First-principles data

trigonal Sn₃Ge₄C (space group P3m1) by r²SCAN+D3(BJ) -> density of states within about 0.2 eV of the Fermi energy 0.120 states/eV per atom
rhombohedral Ag₃Si₂ (space group R3̄m), on the lattice of Cu3Si2 by WC -> density of states within about 0.2 eV of the Fermi energy 0.241 states/eV per atom
TiNb2N (space group P4/nmm), on the lattice of HfNb2N by HSE12s -> density of states within about 0.2 eV of the Fermi energy 0.525 states/eV per atom
orthorhombic RbVTe₃ (space group C222₁), on the lattice of CsVTe3 by PBEsol (remark: doubtful) -> density of states within about 0.2 eV of the Fermi energy 0.288 states/eV per atom
tetragonal FeCo₂AlC (space group P4/mmm), -1% biaxial strain in the (100) plane by WC -> density of states within about 0.2 eV of the Fermi energy 0.733 states/eV per atom, spin polarization near the Fermi level -36.24 %, maximum atom-resolved spin moment 0.515 μB
hexagonal BSe (boron monoselenide) (space group P6₃mc) by rev-vdW-DF2 -> density of states within about 0.2 eV of the Fermi energy 0.370 states/eV per atom, mean carrier speed at the Fermi energy 6.253 10⁵ m/s, energy per atom referenced to the R3̄m structure 871.5 meV atom⁻¹
orthorhombic Ru₂AuAl₃ (space group Cmmm) by vdW-DF3-opt1 -> density of states within about 0.2 eV of the Fermi energy 0.212 states/eV per atom
tetragonal MnGaGe (space group P4/nmm), -3.6% biaxial strain in the (100) plane by PBEsol -> density of states within about 0.2 eV of the Fermi energy 0.592 states/eV per atom, spin polarization near the Fermi level -58.84 %, maximum atom-resolved spin moment 1.600 μB, strain energy per atom 26.35 meV atom⁻¹, mean in-plane stress σ_∥ (positive = tensile) -9.384 GPa; vs experiment: unstrained MnGaGe (Cu2Sb type, P4/nmm): ordered moment = 1.66 μB (for Mn, M(I) site)
tetragonal In₄AlPBi₄ (space group I4̄m2) by PBEsol -> density of states within about 0.2 eV of the Fermi energy 0.069 states/eV per atom, modulus of rigidity (Hill average) 16.97 GPa, Hill Young's modulus E_H 44.79 GPa, C11 66.63 GPa, C12 25.09 GPa, C13 33.29 GPa
cubic HfRuCu₄ (space group F4̄3m) by WC -> density of states within about 0.2 eV of the Fermi energy 0.936 states/eV per atom
rhombohedral InSnO₂ (space group R3̄m) by PBEsol -> density of states within about 0.2 eV of the Fermi energy 0.127 states/eV per atom, modulus of rigidity (Hill average) 42.45 GPa, Hill Young's modulus E_H 113.6 GPa, C11 175.0 GPa, C12 87.33 GPa, C13 64.04 GPa
rhombohedral Ti₂PdN (space group R3m) by HSE06 -> density of states within about 0.2 eV of the Fermi energy 0.590 states/eV per atom, mean carrier speed at the Fermi energy 2.957 10⁵ m/s
B2 cobalt monosilicide by OFR2 -> density of states within about 0.2 eV of the Fermi energy 0.782 states/eV per atom, mean carrier speed at the Fermi energy 2.422 10⁵ m/s, spin polarization near the Fermi level -66.96 %, maximum atom-resolved spin moment 0.705 μB
orthorhombic MoW₃ (space group Immm) by LDA -> density of states within about 0.2 eV of the Fermi energy 0.496 states/eV per atom, mean carrier speed at the Fermi energy 7.484 10⁵ m/s
Pb4GeSn3 (space group Cm) by LDA -> density of states within about 0.2 eV of the Fermi energy 0.208 states/eV per atom
trigonal BaLaCu₂Zn₂ (space group P3̄m1) by BLYP -> density of states within about 0.2 eV of the Fermi energy 0.675 states/eV per atom
Ir3Ni2 (space group C2/m) by LDA -> density of states within about 0.2 eV of the Fermi energy 1.135 states/eV per atom
cubic HfCu₃S₄ (space group P4̄3m), on the lattice of HfAg3S4 by mBEEF -> density of states within about 0.2 eV of the Fermi energy 1.050 states/eV per atom
orthorhombic Mo₂CoP (space group Amm2), on the lattice of Ta2CoP by SCAN+rVV10 -> density of states within about 0.2 eV of the Fermi energy 0.333 states/eV per atom, mean carrier speed at the Fermi energy 2.473 10⁵ m/s
tetragonal LaRu₂Ga₂ (space group I4/mmm) by r²SCAN -> density of states within about 0.2 eV of the Fermi energy 0.692 states/eV per atom, orientationally averaged unscreened plasma frequency 3.652 eV, basal-plane Drude plasma energy ħω_p 3.320 eV, bare c-axis plasma frequency ω_p,c 4.240 eV, direction-averaged ρλ 14.54 10⁻¹⁶ Ω m², ρλ perpendicular to the c-axis 16.58 10⁻¹⁶ Ω m²
TaAl2 (space group Cmmm) by optB86b-vdW -> density of states within about 0.2 eV of the Fermi energy 0.447 states/eV per atom
omega-phase columbium by LDA -> density of states within about 0.2 eV of the Fermi energy 0.890 states/eV per atom, mean carrier speed at the Fermi energy 4.589 10⁵ m/s
rhombohedral PdPt₂As₂ (space group R3̄m), on the lattice of PdPt2Sb2 by HSE06 -> density of states within about 0.2 eV of the Fermi energy 0.369 states/eV per atom
cubic ScTaAl₄ (space group F4̄3m) by rev-vdW-DF2 -> density of states within about 0.2 eV of the Fermi energy 0.274 states/eV per atom
cubic NbCo₄Al (space group F4̄3m) by WC -> density of states within about 0.2 eV of the Fermi energy 1.241 states/eV per atom
tetragonal Ag₂CuAsTe₄ (space group I4̄), +1% biaxial strain in the (110) plane by PBEsol -> density of states within about 0.2 eV of the Fermi energy 0.357 states/eV per atom, strain energy per atom 1.278 meV atom⁻¹, mean in-plane stress σ_∥ (positive = tensile) 0.696 GPa
cubic IrRu₃ (space group Pm3̄m) by HSE06 -> density of states within about 0.2 eV of the Fermi energy 0.691 states/eV per atom, mean carrier speed at the Fermi energy 7.964 10⁵ m/s
rhombohedral TiV₂MoSe₆ (space group R3) by TASK -> density of states within about 0.2 eV of the Fermi energy 0.355 states/eV per atom, spin polarization near the Fermi level 100 %, maximum atom-resolved spin moment 2.504 μB
FeTaF6 (space group Fm-3m), +2% uniaxial strain along [001], other dimensions held by r²SCAN -> density of states within about 0.2 eV of the Fermi energy 0.643 states/eV per atom, spin polarization near the Fermi level -100 %, maximum atom-resolved spin moment 3.411 μB, strain energy per atom -2.724 meV atom⁻¹, longitudinal stress in uniaxial tension (+) or compression (−) 1.803 GPa
hexagonal Ba₂CuZnGe₂ (space group P6̄m2) by PBEsol -> density of states within about 0.2 eV of the Fermi energy 0.523 states/eV per atom, modulus of rigidity (Hill average) 26.48 GPa, Hill Young's modulus E_H 67.18 GPa, C11 89.65 GPa, C12 41.69 GPa, C13 24.75 GPa
trigonal Y₃SbBi₂ (space group P3̄m1) by r²SCAN+SOC -> density of states within about 0.2 eV of the Fermi energy 0.137 states/eV per atom
Y2FeZnC (space group P4/mmm) by vdW-DF3-opt1 -> density of states within about 0.2 eV of the Fermi energy 0.413 states/eV per atom